With r2SCAN with HSE06 band edges, we obtain for Fe on Zr's site in PbZrO3 in Pbam (in the growth that favours it most) (remark: further charges may be stable) a formation energy in the +1 charge state with the Fermi level at the valence band maximum of 0.31 eV and a formation energy in the 0 charge state with the Fermi level at the valence band maximum of 1.04 eV.

Calculations on Ni substituting for W in Na3Ag3W2O6F6 in No. 148 (chemical potential limit: equilibrium with host decomposition phases) with r2SCAN with HSE06 band edges yield a formation energy in the +2 charge state with the Fermi level at the valence band maximum of 2.29 eV, a formation energy in the +1 charge state with the Fermi level at the valence band maximum of 2.51 eV, a formation energy in the 0 charge state with the Fermi level at the valence band maximum of 3.28 eV, a formation energy in the -1 charge state with the Fermi level at the valence band maximum of 4.78 eV, a formation energy in the -2 charge state with the Fermi level at the valence band maximum of 6.89 eV and a formation energy in the -3 charge state with the Fermi level at the valence band maximum of 10.05 eV.

Calculations on Gd substituting for Zn in Zn4SeS3 in No. 160 (Wyckoff 3a (0, 0, 0.75), at the chemical potential limit that most favors the defect) with r2SCAN with HSE06 band edges yield a formation energy in the +1 charge state with the Fermi level at the valence band maximum of -0.01 eV and a formation energy in the 0 charge state with the Fermi level at the valence band maximum of 2.68 eV.

Calculations on Al substituting for Hf in cubic HfW2O8 (under the most favorable growth conditions for the defect) with r2SCAN with HSE06 band edges (remark: further charges may be stable) yield a formation energy in the 0 charge state with the Fermi level at the valence band maximum of 1.99 eV and a formation energy in the -1 charge state with the Fermi level at the valence band maximum of 3.77 eV.

Calculations on Hf substituting for Ta in Ta2O5 in No. 8 (Wyckoff 2a (0.48, 0, 0.45), at the chemical potential limit that most favors the defect) with r2SCAN with HSE06 band edges yield a formation energy in the 0 charge state with the Fermi level at the valence band maximum of 1.87 eV and a formation energy in the -1 charge state with the Fermi level at the valence band maximum of 2.81 eV.

Calculations on Fe substituting for Mg in MgCrO4 in No. 63 (chemical potential limit: equilibrium with host decomposition phases) with r2SCAN with HSE06 band edges (remark: further charges may be stable) yield a formation energy in the +3 charge state with the Fermi level at the valence band maximum of -1.47 eV, a formation energy in the +2 charge state with the Fermi level at the valence band maximum of -1.66 eV, a formation energy in the +1 charge state with the Fermi level at the valence band maximum of -1.43 eV and a formation energy in the 0 charge state with the Fermi level at the valence band maximum of 1.10 eV.

Calculations on interstitial N in ScWN3 in P21/m (in equilibrium with the phases into which the crystal would decompose) with r2SCAN with HSE06 band edges (remark: further charges may be stable) yield a formation energy in the +2 charge state with the Fermi level at the valence band maximum of -0.23 eV.

With r2SCAN with HSE06 band edges, we obtain for Cl substituting for O in orthorhombic inverse perovskite Ca3SiO in No. 62 (under the most favorable growth conditions for the defect) (remark: further charges may be stable) a formation energy in the +1 charge state with the Fermi level at the valence band maximum of 1.56 eV.

With r2SCAN+rVV10 with HSE06 band edges, we obtain for a vacancy on the Se sublattice in As2TeSe2 in No. 12 (4i site at (0.14, 0, 0.97), under the growth conditions most favorable for the defect) (remark: further charges may be stable) a formation energy in the +2 charge state with the Fermi level at the valence band maximum of 0.28 eV, a formation energy in the +1 charge state with the Fermi level at the valence band maximum of 0.85 eV and a formation energy in the 0 charge state with the Fermi level at the valence band maximum of 1.18 eV.

Calculations on Br substituting for S in InS in No. 58 (under the most favorable growth conditions for the defect) with r2SCAN with HSE06 band edges (remark: further charges may be stable) yield a formation energy in the -1 charge state with the Fermi level at the valence band maximum of 3.40 eV.

With r2SCAN with HSE06 band edges, we obtain for Al substituting for Hf in Li2HfF6 in No. 162 (under the most favorable growth conditions for the defect) (remark: further charges may be stable) a formation energy in the 0 charge state with the Fermi level at the valence band maximum of 0.63 eV and a formation energy in the -1 charge state with the Fermi level at the valence band maximum of 4.24 eV.

Calculations on Al on Zn's site in wurtzite ZnO in P63mc (in the growth that favours it most) with r2SCAN with HSE06 band edges (remark: further charges may be stable) yield a formation energy in the 0 charge state with the Fermi level at the valence band maximum of 0.22 eV.